According to HSE06, InAl3GaBP6 [Cm] has a ΔH_mix relative to InGa4BP6 (Cm) and InAl4BP6 (Cm) of 0.862 meV atom⁻¹.